First-principles data

BaGeF4 (space group Amm2, orthorhombic); PBEsol+D3; average volume per atom: 18 A^3/atom
CuAl2AsS2 (space group I-4m2, tetragonal); N12; K_0: 82 GPa
Nb3Se2 (space group R-3m, rhombohedral); DFT-LDA; formation energy: -0.3 eV atom⁻¹
SrRh2As2 (space group I4/mmm); r²SCAN; elastic constant C33: 95.16 GPa; elastic constant C44: 22.58 GPa; ν_VRH: 0.325; v_L (polycrystal): 4.215 km/s; S-wave velocity of the polycrystalline material: 2.148 km/s; θ_D from elastic constants: 264.2 K
Ti3GaC (space group Cmcm, orthorhombic), -2.4% uniaxial strain along [001]; r2SCAN+SOC; electronic DOS in a window of about ±0.2 eV centered on the Fermi energy: 0.617 states/eV per atom; total energy per atom referenced to zero strain: 7.987 meV atom⁻¹; axial stress under uniaxial loading (tensile positive): -7.671 GPa
CrFeCoGe (space group F-43m, cubic); GGA-PBEsol (remark: doubtful); K_0: 207 GPa
GdOH (space group P4/nmm, tetragonal); HSE (remark: without LO-TO splitting); maximum zone-center phonon frequency (no LO-TO splitting): 1229 cm⁻¹
MgAl2GeN4 (space group I-4, tetragonal); GGA-PBEsol; K_0: 181 GPa